Simulation summary

| Formula | Case | Functional | Minimum Cr–C distance between central atom and ligand [Å] | Largest Cr–C separation between centre and ligand [Å] | Cr–N interatomic distance [Å] | Minimum C-Cr-C angle [°] | Maximum bond angle θ(C-Cr-C) [°] | C-Cr-N bond angle (min.) [°] |
|---|---|---|---|---|---|---|---|---|
| gaseous Cr(CO)4(NMe3)⁻ | doublet, anion of: tetracarbonyl(trimethylamine)chromium | ωB97X-D3(BJ) | 1.808 | 1.868 | 2.249 | 85 | 158 | 93 |